Simulation summary

r2SCAN+rVV10 gives a free-standing (110) slab of tetragonal (P42/nmc) Hf0.5Zr0.5O2 with 6 cation layers (3.6 x 3.6 x 5.2 Å reference cell for hkl, interleaved Hf and Zr planes, top and bottom surfaces each with 1 NH3 adsorbed per 26 Å² cell) (remark: not checked against measurements; it may have no barrier to the lower form; only metastable) a mean bond length of OH bound to 2 cations (at the surface) of 2.12 Å and a mean Bader charge of OH bound to 2 cations (at the surface) of -0.67 e.

r2SCAN+rVV10 predicts that an isolated slab with 2 metal-atom layers built from bulk ferroelectric Pca21 ZrO2 in the (111) orientation (polarization along c, H2O adsorbed on both sides, 4 per side per 46 Å² surface cell) (remark: not checked against measurements) has a mean bond length of OH bound to 2 cations (at the polarization's negative face) of 2.16 Å, a mean Bader charge of OH bound to 2 cations (at the polarization's negative face) of -0.69 e, a mean Bader charge of H2O bound to no cations (at the polarization's negative face) of 0.00 e, a mean bond length of H2O bound to 1 cation (at the polarization's negative face) of 2.36 Å and a mean Bader charge of H2O bound to 1 cation (at the polarization's negative face) of 0.01 e.

r2SCAN+rVV10 predicts that an isolated slab with 8 metal-atom layers built from bulk ferroelectric Pca21 HfO2 in the (111) orientation (polar along c, each face carrying 4 H2O per 45 Å² cell, with 1 H⁺ fewer on the positive face and 1 more on the negative face) (remark: not checked against measurements) has a mean bond length of OH bound to 2 cations (at the polarization's negative face) of 2.19 Å, a mean Bader charge of OH bound to 2 cations (at the polarization's negative face) of -0.70 e, a mean Bader charge of H2O bound to no cations (at the polarization's negative face) of -0.02 e, a mean bond length of H2O bound to 1 cation (at the polarization's negative face) of 2.32 Å and a mean Bader charge of H2O bound to 1 cation (at the polarization's negative face) of 0.01 e.

r2SCAN+rVV10 predicts that a free-standing (001) film of 6 cation layers cut from brookite (Pbca) TiO2 (indexed on a 9.2 × 5.4 × 5.1 Å cell, with 7 H2O taken up on each face per 50 Å² cell) (remark: not checked against measurements) has a mean bond length of OH bound to 2 cations (at the surface) of 2.07 Å, a mean Bader charge of OH bound to 2 cations (at the surface) of -0.63 e, a mean Bader charge of H2O bound to no cations (at the surface) of 0.01 e, a mean bond length of H2O bound to 1 cation (at the surface) of 2.12 Å and a mean Bader charge of H2O bound to 1 cation (at the surface) of 0.02 e.